orthorhombic Pd4Au (Immm), +0.5% biaxial strain in the (010) plane
functional: r2SCAN
lattice constant a: 2.821 Å
b-axis length: 3.885 Å
lattice parameter c: 14.10 Å
crystal density: 13.38 g/cm³
mean NN distance: 2.769 Å
minimum distance from Pd to its nearest neighbors: 2.760 Å

monoclinic BiSb3S4Te2 (Cm), +2% uniaxial strain along [010]
functional: r2SCAN+D3(BJ)
lattice constant a: 19.17 Å
b-axis length: 4.132 Å
lattice parameter c: 7.050 Å
crystal density: 5.746 g/cm³
mean NN distance: 2.762 Å
minimum distance from Bi to its nearest neighbors: 2.824 Å

tetragonal CaGa2SiN4 (I-42m)
functional: r2SCAN
lattice constant a: 4.930 Å
lattice parameter c: 7.718 Å
crystal density: 4.669 g/cm³
mean NN distance: 1.876 Å

rhombohedral CdAlSbSe (R3m), -2% biaxial strain in the (0001) plane
functional: HSE06
lattice constant a: 4.265 Å
lattice parameter c: 21.52 Å
crystal density: 5.000 g/cm³
mean NN distance: 2.540 Å
minimum distance from Al to its nearest neighbors: 2.428 Å
maximum distance from Al to its first-shell neighbors: 2.624 Å

cubic NiZrF6 (Fm-3m)
functional: HSE06
lattice constant a: 8.020 Å
crystal density: 3.398 g/cm³
mean NN distance: 2.005 Å
minimum distance from Zr to its nearest neighbors: 2.006 Å
maximum distance from Zr to its first-shell neighbors: 2.006 Å

orthorhombic WMoTe4 (Cmm2)
functional: r2SCAN+rVV10
lattice constant a: 3.553 Å
b-axis length: 14.52 Å
lattice parameter c: 6.121 Å
crystal density: 8.311 g/cm³
mean NN distance: 2.719 Å
mean bond length at the W site for 6-fold coordination: 2.722 Å

tetragonal Ga2AlP3 (I-4m2), at 3 GPa
functional: r2SCAN
lattice constant a: 3.820 Å
lattice parameter c: 16.18 Å
crystal density: 3.647 g/cm³
mean NN distance: 2.337 Å
minimum distance from Al to its nearest neighbors: 2.338 Å
maximum distance from Al to its first-shell neighbors: 2.338 Å

Y2In3Ga3N8 (P3m1)
functional: r2SCAN
lattice constant a: 3.464 Å
lattice parameter c: 22.51 Å
crystal density: 5.986 g/cm³
mean NN distance: 2.061 Å